Calculations on KAs4O6Cl (P6/mmm) with HSE06 yield a computed minimum direct energy gap of 4.84 eV.